Simulation summary

| formula | space group | case | experiment | theory | remark | result |
|---|---|---|---|---|---|---|
| LaFeSi | - | thin (100)-oriented layer, about 8 Å thick (on the ordered crystal's own axes) | - | PW91 | - | workfunction 3.23 eV |
| GeSi₅N₈ | F4̄3m, No. 216 | - | - | HSE06@PBE | - | theoretical max. energy gap near EF 4.830 eV; theoretical energy gap between occupied and unoccupied states 4.830 eV |
| (101̄0)-oriented TiMoN₂ surface | P3̄m1, No. 164 | 9.8 Å film | - | revPBE | doubtful: it includes the strain energy of another functional's geometry | surface energy γ 1.73 J/m² |
| Mn₂Fe₃ | Fmmm, No. 69 | - | - | RPBE | - | theoretical band-gap energy 0.00 eV |
| CdSnP2 | P3m1 | - | - | PET-OMat-S (machine-learned potential) | - | lowest zone-centre optic mode frequency (negative when imaginary) 48.69 cm⁻¹ |
| W₂S₃Se | Pm, No. 6 | atomically thin sheet, 1 layer | - | r2SCAN+D3(BJ) | - | ⟨dNN⟩ 2.424 angstrom; separation of the outermost nuclei along the surface normal 3.488 angstrom; unit-cell edge length a 3.205 angstrom; cell length b 11.08 angstrom |
| (110)-oriented MnFe surface | P4/mmm, No. 123 | 10.3 Å film | - | DFT-PBEsol | doubtful | density of states N(E) averaged over approximately EF ± 0.2 eV 1.628 states/eV per atom |
| Ru₄Pb₃Si | R3, No. 146 | - | - | DFT-PBEsol | - | unit-cell edge length a 7.449 angstrom; cell length c 8.611 angstrom |
| WMo₇N₈ | P6̄m2, No. 187 | - | - | DFT-PBE | - | density of states N(E) averaged over approximately EF ± 0.4 eV 0.394 states/eV per atom |
| TiSnSe4 | P2/m | sheet, 1 layer | - | vdW-DF2 | doubtful: it includes the strain energy of another functional's geometry | formation energy from the elements -0.58 eV atom⁻¹ |
| Y2NiPtSb2 | P-4m2 | - | - | r2SCAN+rVV10 | - | Debye temperature from elastic wave velocities 308.6 K |
| (100)-oriented C54 titanium digermanide surface | Fddd, No. 70 | 3.7 Å film | - | DFT-PBEsol | - | density of states N(E) averaged over approximately EF ± 0.2 eV 0.769 states/eV per atom |
| CsI₃ (cesium triiodide) | Pnma, No. 62 | Ba_Cs defect, 25% Ba | - | DFT-PBE | - | ⟨d⟩ from the doped site to its 10 NNs 3.820 angstrom; volume change per atom -2.137 % |
| Na₃PS₂Se₂ | P2₁, No. 4 | - | - | DFT (LDA) | - | theoretical band-gap energy 1.34 eV |
| Cd₂SSe | R3̄m, No. 166 | - | - | DFT-PBE | - | volume per atom 22.2 A^3/atom |
| (110)-oriented cubic zirconium mononitride surface | - | 8.1 Å film | ZrN (Fm-3m): work function = 3.9 eV | DFT-PBE | - | workfunction 2.94 eV |
| GaBNSb | P3m1, No. 156 | neutral Nᵢ defect, 36-atom cell, from the pure elements | - | DFT-PBE | doubtful: it includes the strain energy of another functional's geometry | defect formation energy 0.98 eV |
| MnFeNi2 | Pmmm | (110) surface, 8.3 Å film | - | optB88-vdW | - | density of states N(E) averaged over approximately EF ± 0.2 eV 0.754 states/eV per atom; spin polarization near the Fermi level -48.63 %; maximum local spin moment 3.872 μ_B |
| CuAl2-type diiron boride | - | neutral V_Fe defect, 24-atom cell, B-rich | - | PET-OMat-S (machine-learned potential) | - | defect formation energy 1.57 eV |
| Al2Se3 | Cc | (010) surface, 6.7 Å film | - | DFT-r2SCAN | - | ionization potential 6.16 eV |
| (100)-oriented monoclinic AlGaO₃ surface | - | 20.9 Å film | - | DFT-PBE | - | surface energy γ 0.62 J/m² |
| Y₄AgHg₂In | R3̄m, No. 166 | - | - | DFT-r2SCAN | - | volume per atom 25.4 A^3/atom |
| (112̄0)-oriented In₄NP₃ surface | R3m, No. 160 | 10.2 Å film | - | DFT-PBEsol | - | ionization potential 5.06 eV |
| WNbSi4 | - | (001) film, about 12 Å thick | - | revPBE | - | density of states N(E) averaged over approximately EF ± 0.2 eV 0.418 states/eV per atom |